Relaxed structures from a DFT study of interstitial Zn at the Al core of the 30° Shockley partial in AlSb (F-43m)

They can include metastable forms and reference structures, such as a clean host or a free molecule. Learned potentials proposed many of the starting structures, and made any amorphous part.

The defect in the perfect supercell (Al288Sb288Zn, charge +2, net moment 1.1 μB), relaxed in r2SCAN:
577
Lattice="22.7057 -21.4071 0 22.7057 21.4071 0 0 0 17.4789" pbc="T T T"
Sb 22.707 -18.73 0
Al 25.23 -17.841 0
Sb 17.662 -15.159 0
Sb 25.227 -15.165 -0.001
Al 20.184 -14.271 0
Al 27.749 -14.279 0
Sb 12.615 -11.594 -0.001
Sb 20.183 -11.595 0
Sb 27.744 -11.602 0
Al 15.138 -10.704 0
Al 22.705 -10.705 0
Al 30.265 -10.724 0.001
Sb 15.138 -8.028 -0.001
Sb 22.704 -8.028 -0.001
Sb 30.214 -8.046 0.004
Al 32.722 -7.157 0.007
Al 10.093 -7.136 0
Al 17.66 -7.137 0
Al 25.223 -7.135 0
Sb 10.092 -4.46 -0.001
Sb 17.66 -4.461 -0.001
Sb 25.225 -4.459 0
Sb 40.383 -4.445 0.013
Al 5.048 -3.569 0
Al 12.615 -3.57 0
Al 20.181 -3.57 0
Al 27.742 -3.562 0.001
Al 35.315 -3.489 0.008
Sb 5.046 -0.892 -0.001
Sb 12.615 -0.894 -0.001
Sb 20.183 -0.893 -0.001
Sb 27.747 -0.888 0
Sb 42.892 -0.886 0.001
Sb 35.317 -0.828 0.004
Al 0.005 0.002 0
Al 7.57 -0.003 0
Al 15.137 -0.004 -0.001
Al 22.703 0 -0.001
Al 30.266 0.007 0.001
Al 37.858 0.016 0.001
Sb 7.568 2.674 -0.001
Sb 15.138 2.673 -0.001
Sb 30.273 2.681 0
Sb 37.846 2.687 0
Al 10.091 3.56 0
Al 25.227 3.569 -0.001
Al 32.794 3.574 0
Al 40.37 3.573 0.001
Sb 10.088 6.238 0
Sb 32.797 6.248 -0.001
Al 12.613 7.108 0.001
Al 27.751 7.137 -0.001
Al 35.32 7.137 0
Sb 12.607 9.789 0.013
Sb 27.753 9.813 -0.002
Al 30.275 10.704 0
Sb 30.276 13.38 -0.001
Al 25.232 14.271 -0.001
Sb 25.23 16.948 -0.001
Al 20.206 17.848 0.002
Al 21.446 -17.839 2.186
Sb 21.444 -15.163 2.185
Sb 29.012 -15.165 2.185
Al 16.399 -14.27 2.186
Al 23.967 -14.274 2.186
Sb 16.399 -11.594 2.185
Sb 23.966 -11.596 2.185
Sb 31.529 -11.599 2.188
Al 11.354 -10.703 2.185
Al 18.921 -10.704 2.185
Al 26.486 -10.707 2.187
Sb 11.355 -8.027 2.184
Sb 18.921 -8.028 2.184
Sb 26.477 -8.029 2.188
Sb 34.054 -8.034 2.19
Al 36.61 -7.156 2.243
Al 13.877 -7.137 2.185
Al 21.442 -7.137 2.185
Al 28.991 -7.132 2.202
Sb 6.308 -4.459 2.184
Sb 13.876 -4.461 2.184
Sb 21.443 -4.461 2.184
Sb 29.008 -4.457 2.184
Sb 36.586 -4.453 2.191
Al 8.832 -3.569 2.185
Al 16.398 -3.57 2.185
Al 23.963 -3.567 2.186
Al 31.524 -3.559 2.206
Al 39.124 -3.555 2.193
Sb 1.263 -0.891 2.185
Sb 8.831 -0.893 2.184
Sb 16.399 -0.894 2.184
Sb 23.965 -0.891 2.184
Sb 31.532 -0.886 2.184
Sb 39.105 -0.884 2.189
Al 3.787 -0.001 2.185
Al 11.354 -0.004 2.185
Al 18.921 -0.003 2.184
Al 26.485 0.003 2.186
Al 34.047 0.021 2.203
Al 41.633 0.003 2.187
Sb 3.785 2.676 2.185
Sb 11.353 2.673 2.184
Sb 18.922 2.674 2.182
Sb 26.489 2.678 2.184
Sb 34.056 2.691 2.189
Sb 41.628 2.679 2.186
Al 6.308 3.564 2.185
Al 13.877 3.559 2.186
Al 21.444 3.565 2.183
Al 29.01 3.571 2.186
Al 36.582 3.573 2.188
Sb 13.878 6.238 2.188
Sb 21.446 6.243 2.182
Sb 29.013 6.246 2.184
Sb 36.582 6.247 2.185
Al 8.829 7.127 2.187
Al 16.399 7.13 2.179
Al 23.968 7.134 2.183
Al 31.535 7.138 2.185
Sb 16.401 9.813 2.177
Sb 23.969 9.812 2.182
Sb 31.537 9.814 2.184
Al 11.348 10.68 2.192
Al 18.926 10.699 2.179
Al 26.492 10.703 2.183
Sb 18.92 13.377 2.178
Sb 26.492 13.38 2.182
Al 21.448 14.271 2.18
Al 29.015 14.271 2.184
Sb 21.45 16.948 2.188
Al 23.974 17.84 2.186
Sb 22.707 -18.73 4.37
Al 25.23 -17.841 4.37
Sb 17.66 -15.162 4.37
Sb 25.229 -15.164 4.37
Al 20.183 -14.272 4.37
Al 27.751 -14.275 4.371
Sb 12.615 -11.594 4.37
Sb 20.183 -11.595 4.37
Sb 27.749 -11.597 4.371
Al 15.137 -10.704 4.37
Al 22.704 -10.705 4.371
Al 30.269 -10.709 4.375
Sb 15.138 -8.028 4.369
Sb 22.701 -8.028 4.371
Sb 30.27 -8.03 4.371
Al 10.094 -7.136 4.369
Al 17.66 -7.137 4.37
Al 25.22 -7.135 4.375
Al 32.783 -7.125 4.39
Sb 10.092 -4.46 4.369
Sb 17.66 -4.461 4.369
Sb 25.227 -4.459 4.369
Sb 32.791 -4.455 4.379
Sb 40.368 -4.458 4.377
Al 5.049 -3.569 4.37
Al 12.615 -3.57 4.37
Al 20.181 -3.57 4.369
Al 27.746 -3.563 4.373
Al 35.305 -3.557 4.39
Sb 5.047 -0.892 4.369
Sb 12.615 -0.894 4.369
Sb 20.183 -0.894 4.367
Sb 27.748 -0.888 4.37
Sb 35.321 -0.885 4.371
Sb 42.891 -0.889 4.371
Al 0.004 0.001 4.371
Al 7.57 -0.003 4.37
Al 15.137 -0.004 4.37
Al 22.703 -0.001 4.369
Al 30.268 0.004 4.373
Al 37.845 0.007 4.376
Sb 7.569 2.674 4.369
Sb 15.138 2.673 4.37
Sb 22.706 2.676 4.367
Sb 30.273 2.679 4.369
Sb 37.843 2.681 4.372
Al 10.092 3.562 4.37
Al 17.66 3.563 4.366
Al 25.227 3.568 4.369
Al 32.793 3.576 4.375
Al 40.367 3.57 4.372
Sb 10.091 6.24 4.37
Sb 17.661 6.242 4.364
Sb 25.23 6.245 4.367
Sb 32.796 6.25 4.371
Al 12.613 7.127 4.371
Al 20.184 7.132 4.366
Al 27.752 7.137 4.369
Al 35.32 7.138 4.371
Sb 12.614 9.808 4.377
Sb 20.184 9.811 4.364
Sb 27.753 9.813 4.367
Al 15.141 10.681 4.37
Al 22.708 10.702 4.366
Al 30.276 10.704 4.369
Sb 15.165 13.36 4.407
Sb 22.708 13.379 4.364
Sb 30.277 13.38 4.368
Al 17.681 14.274 4.371
Al 25.232 14.271 4.367
Sb 25.231 16.948 4.371
Al 20.189 17.843 4.372
Sb 18.923 2.671 6.549
Sb 21.446 6.242 6.55
Sb 23.97 9.811 6.55
Sb 26.495 13.38 6.55
Al 21.446 -17.839 6.555
Sb 21.445 -15.162 6.554
Sb 29.013 -15.165 6.554
Al 16.399 -14.271 6.556
Al 23.967 -14.273 6.555
Sb 16.399 -11.595 6.554
Sb 23.967 -11.596 6.555
Sb 31.534 -11.598 6.556
Al 11.353 -10.703 6.555
Al 18.921 -10.704 6.555
Al 26.487 -10.705 6.556
Sb 11.354 -8.027 6.554
Sb 18.921 -8.028 6.555
Sb 26.489 -8.028 6.555
Sb 34.058 -8.031 6.558
Al 13.876 -7.137 6.555
Al 21.442 -7.137 6.557
Al 29.009 -7.134 6.559
Al 36.576 -7.132 6.559
Sb 6.309 -4.459 6.554
Sb 13.876 -4.461 6.554
Sb 21.443 -4.46 6.554
Sb 29.009 -4.458 6.556
Sb 36.584 -4.458 6.559
Al 8.832 -3.569 6.555
Al 16.398 -3.57 6.555
Al 23.964 -3.567 6.554
Al 31.525 -3.56 6.565
Al 39.107 -3.562 6.561
Sb 1.263 -0.891 6.555
Sb 8.831 -0.893 6.554
Sb 16.399 -0.894 6.554
Sb 23.965 -0.891 6.554
Sb 31.534 -0.887 6.556
Sb 39.106 -0.888 6.557
Al 3.786 -0.001 6.555
Al 11.354 -0.004 6.554
Al 18.921 -0.005 6.552
Al 26.485 0.003 6.556
Al 34.055 0.005 6.559
Al 41.63 0.003 6.557
Sb 3.785 2.676 6.554
Sb 11.353 2.674 6.554
Sb 26.489 2.679 6.554
Sb 34.059 2.679 6.555
Sb 41.628 2.678 6.555
Al 6.308 3.565 6.555
Al 13.876 3.563 6.554
Al 21.444 3.565 6.552
Al 29.01 3.571 6.554
Al 36.581 3.572 6.557
Sb 13.876 6.241 6.555
Sb 29.013 6.247 6.554
Sb 36.582 6.246 6.555
Al 8.829 7.13 6.556
Al 16.401 7.124 6.552
Al 23.968 7.134 6.552
Al 31.535 7.139 6.557
Sb 16.405 9.801 6.552
Sb 31.536 9.814 6.555
Al 11.349 10.698 6.561
Al 18.926 10.699 6.551
Al 26.492 10.703 6.552
Sb 18.933 13.377 6.552
Al 21.455 14.272 6.552
Al 29.017 14.271 6.552
Sb 21.446 16.948 6.556
Al 23.97 17.84 6.555
Sb 22.707 -18.73 8.739
Al 25.23 -17.841 8.74
Sb 17.661 -15.162 8.74
Sb 25.229 -15.164 8.739
Al 20.183 -14.272 8.74
Al 27.751 -14.274 8.74
Sb 12.615 -11.595 8.739
Sb 20.183 -11.595 8.739
Sb 27.75 -11.597 8.739
Al 15.137 -10.704 8.74
Al 22.705 -10.705 8.74
Al 30.271 -10.706 8.74
Sb 15.137 -8.028 8.739
Sb 22.706 -8.028 8.74
Sb 30.273 -8.029 8.74
Al 10.092 -7.136 8.739
Al 17.658 -7.137 8.74
Al 25.228 -7.136 8.741
Al 32.791 -7.134 8.744
Sb 10.092 -4.46 8.739
Sb 17.66 -4.461 8.739
Sb 25.225 -4.459 8.739
Sb 32.797 -4.459 8.74
Sb 40.367 -4.459 8.743
Al 5.048 -3.568 8.74
Al 12.615 -3.57 8.74
Al 20.181 -3.569 8.739
Al 27.743 -3.565 8.739
Al 35.316 -3.562 8.744
Sb 5.047 -0.891 8.739
Sb 12.615 -0.894 8.739
Sb 20.182 -0.892 8.738
Sb 27.749 -0.889 8.739
Sb 35.321 -0.888 8.741
Sb 42.891 -0.891 8.74
Al 0.003 0.001 8.74
Al 7.57 -0.002 8.74
Al 15.136 -0.004 8.739
Al 22.703 0 8.739
Al 30.268 0.007 8.739
Al 37.843 0.005 8.741
Sb 7.569 2.675 8.739
Sb 15.137 2.674 8.739
Sb 22.705 2.677 8.738
Sb 30.273 2.681 8.739
Sb 37.844 2.679 8.74
Al 10.092 3.563 8.739
Al 17.662 3.556 8.735
Al 25.226 3.569 8.739
Al 32.796 3.57 8.741
Al 40.367 3.57 8.74
Sb 10.092 6.241 8.739
Sb 17.667 6.23 8.731
Sb 25.228 6.246 8.738
Sb 32.797 6.245 8.74
Al 12.614 7.131 8.74
Al 20.186 7.129 8.735
Al 27.75 7.137 8.739
Al 35.32 7.137 8.741
Sb 12.615 9.81 8.742
Sb 20.19 9.807 8.732
Sb 27.752 9.813 8.738
Al 15.139 10.694 8.732
Al 22.712 10.701 8.736
Al 30.274 10.705 8.739
Sb 15.147 13.372 8.717
Sb 22.721 13.378 8.731
Sb 30.275 13.381 8.739
Al 17.668 14.272 8.732
Al 25.24 14.272 8.736
Sb 25.23 16.949 8.74
Al 20.186 17.841 8.741
Al 21.446 -17.839 10.925
Sb 21.445 -15.163 10.924
Sb 29.013 -15.165 10.924
Al 16.399 -14.271 10.925
Al 23.968 -14.273 10.925
Sb 16.399 -11.595 10.924
Sb 23.968 -11.596 10.924
Sb 31.535 -11.598 10.922
Al 11.353 -10.703 10.924
Al 18.921 -10.705 10.925
Al 26.489 -10.705 10.924
Sb 11.353 -8.027 10.924
Sb 18.921 -8.028 10.923
Sb 26.491 -8.028 10.925
Sb 34.063 -8.028 10.927
Al 13.876 -7.137 10.924
Al 21.442 -7.137 10.923
Al 29.011 -7.134 10.924
Al 36.586 -7.14 10.886
Sb 6.308 -4.459 10.924
Sb 13.876 -4.461 10.924
Sb 21.443 -4.46 10.924
Sb 29.006 -4.459 10.923
Sb 36.583 -4.464 10.928
Al 8.831 -3.569 10.924
Al 16.398 -3.57 10.924
Al 23.963 -3.567 10.924
Al 31.519 -3.556 10.909
Al 39.105 -3.563 10.926
Sb 1.263 -0.891 10.924
Sb 8.831 -0.893 10.924
Sb 16.399 -0.894 10.923
Sb 23.965 -0.891 10.923
Sb 31.533 -0.884 10.923
Sb 39.106 -0.889 10.923
Al 3.786 -0.001 10.925
Al 11.353 -0.004 10.924
Al 18.921 -0.003 10.924
Al 26.485 0.003 10.923
Al 34.056 0.002 10.924
Al 41.63 0.002 10.924
Sb 3.785 2.676 10.924
Sb 11.353 2.674 10.923
Sb 18.922 2.674 10.924
Sb 26.488 2.679 10.923
Sb 34.059 2.677 10.926
Sb 41.628 2.678 10.924
Al 6.308 3.565 10.924
Al 13.875 3.564 10.924
Al 21.443 3.566 10.923
Al 29.01 3.571 10.924
Al 36.581 3.57 10.925
Sb 13.876 6.242 10.924
Sb 21.445 6.243 10.922
Sb 29.012 6.247 10.923
Sb 36.582 6.245 10.925
Al 8.829 7.13 10.923
Al 16.405 7.115 10.913
Al 23.967 7.135 10.923
Al 31.534 7.139 10.923
Sb 16.413 9.787 10.901
Sb 23.968 9.812 10.923
Sb 31.536 9.814 10.923
Al 11.349 10.7 10.926
Al 18.93 10.696 10.916
Al 26.491 10.704 10.924
Sb 18.949 13.374 10.902
Sb 26.492 13.38 10.924
Al 21.465 14.271 10.913
Al 29.015 14.271 10.925
Sb 21.445 16.948 10.925
Al 23.969 17.84 10.925
Sb 15.208 13.329 12.991
Sb 22.707 -18.73 13.109
Al 25.23 -17.84 13.109
Sb 17.66 -15.163 13.109
Sb 25.23 -15.163 13.109
Al 20.183 -14.273 13.109
Al 27.752 -14.274 13.109
Sb 12.615 -11.594 13.108
Sb 20.183 -11.596 13.109
Sb 27.752 -11.596 13.109
Al 15.137 -10.704 13.109
Al 22.704 -10.705 13.109
Al 30.274 -10.708 13.105
Sb 15.137 -8.028 13.108
Sb 22.702 -8.028 13.108
Sb 30.277 -8.029 13.111
Al 10.093 -7.136 13.109
Al 17.659 -7.137 13.109
Al 25.221 -7.135 13.106
Al 32.786 -7.108 13.092
Sb 10.092 -4.46 13.108
Sb 17.66 -4.461 13.108
Sb 25.226 -4.459 13.109
Sb 40.363 -4.464 13.11
Sb 32.776 -4.445 13.102
Al 5.048 -3.568 13.109
Al 12.615 -3.57 13.109
Al 20.181 -3.57 13.109
Al 27.745 -3.563 13.107
Al 35.29 -3.566 13.092
Sb 5.047 -0.892 13.109
Sb 12.615 -0.894 13.108
Sb 20.183 -0.893 13.108
Sb 27.748 -0.888 13.108
Sb 35.322 -0.893 13.112
Sb 42.89 -0.891 13.108
Al 0.003 0 13.109
Al 7.57 -0.002 13.109
Al 15.137 -0.004 13.109
Al 22.703 0 13.108
Al 30.267 0.005 13.107
Al 37.845 0.002 13.106
Sb 7.569 2.675 13.108
Sb 15.138 2.673 13.107
Sb 22.705 2.676 13.107
Sb 30.273 2.68 13.109
Sb 37.843 2.677 13.11
Al 10.092 3.563 13.109
Al 17.66 3.564 13.109
Al 25.227 3.569 13.108
Al 32.793 3.575 13.106
Al 40.367 3.568 13.109
Sb 10.092 6.242 13.107
Sb 17.661 6.242 13.107
Sb 25.229 6.245 13.107
Sb 32.796 6.249 13.108
Al 12.613 7.132 13.11
Al 20.183 7.133 13.108
Al 27.751 7.137 13.108
Al 35.32 7.138 13.109
Sb 12.618 9.815 13.109
Sb 20.183 9.812 13.107
Sb 27.752 9.813 13.108
Al 15.153 10.669 13.081
Al 22.707 10.703 13.108
Al 30.275 10.704 13.109
Sb 22.707 13.38 13.108
Sb 30.276 13.38 13.108
Al 17.697 14.266 13.081
Al 25.231 14.271 13.11
Sb 25.23 16.948 13.108
Al 20.184 17.841 13.11
Zn 36.715 -7.232 15.062
Al 21.445 -17.841 15.294
Sb 21.444 -15.164 15.293
Sb 29.014 -15.162 15.293
Al 16.399 -14.27 15.294
Al 23.966 -14.274 15.294
Sb 16.399 -11.595 15.293
Sb 23.966 -11.597 15.293
Sb 31.537 -11.593 15.292
Al 11.354 -10.703 15.294
Al 18.921 -10.704 15.294
Al 26.487 -10.707 15.292
Sb 11.354 -8.027 15.293
Sb 18.921 -8.028 15.293
Sb 26.48 -8.029 15.291
Sb 34.064 -8.031 15.285
Al 13.876 -7.137 15.294
Al 21.442 -7.137 15.294
Al 28.995 -7.132 15.281
Sb 6.308 -4.459 15.293
Sb 13.876 -4.461 15.293
Sb 21.443 -4.46 15.293
Sb 29.004 -4.458 15.296
Sb 36.586 -4.463 15.286
Al 8.832 -3.569 15.294
Al 16.398 -3.57 15.294
Al 23.963 -3.567 15.293
Al 31.517 -3.554 15.282
Al 39.135 -3.568 15.311
Sb 1.263 -0.891 15.294
Sb 8.831 -0.893 15.293
Sb 16.399 -0.894 15.293
Sb 23.965 -0.891 15.293
Sb 31.531 -0.883 15.296
Sb 39.102 -0.894 15.293
Al 3.787 0 15.294
Al 11.354 -0.004 15.294
Al 18.921 -0.003 15.293
Al 26.485 0.003 15.293
Al 34.049 0.017 15.282
Al 41.63 -0.001 15.293
Sb 3.786 2.677 15.293
Sb 11.353 2.674 15.293
Sb 18.922 2.674 15.292
Sb 26.489 2.679 15.293
Sb 34.056 2.688 15.291
Sb 41.626 2.675 15.294
Al 6.309 3.566 15.293
Al 13.876 3.561 15.293
Al 21.444 3.566 15.293
Al 29.01 3.571 15.293
Al 36.582 3.572 15.293
Sb 13.877 6.24 15.291
Sb 21.445 6.243 15.291
Sb 29.013 6.246 15.293
Sb 36.582 6.247 15.293
Al 8.832 7.131 15.293
Al 16.399 7.131 15.294
Al 23.968 7.135 15.293
Al 31.535 7.138 15.294
Sb 16.398 9.814 15.288
Sb 23.969 9.812 15.291
Sb 31.536 9.814 15.293
Al 11.363 10.673 15.31
Al 18.924 10.7 15.294
Al 26.492 10.703 15.293
Sb 18.918 13.379 15.289
Sb 26.492 13.38 15.293
Al 21.447 14.271 15.294
Al 29.015 14.271 15.294
Sb 21.448 16.948 15.292
Al 23.972 17.84 15.293
Al 35.514 -6.38 17.136
Sb 32.79 -4.454 17.477
Sb 22.706 2.676 17.477
Al 17.66 3.563 17.477
Sb 17.662 6.241 17.475
Sb 25.229 6.245 17.477
Al 20.185 7.131 17.476
Sb 20.186 9.809 17.475
Al 15.118 10.674 17.474
Al 22.71 10.702 17.477
Sb 15.141 13.376 17.464
Sb 22.709 13.379 17.476
Al 17.68 14.298 17.474
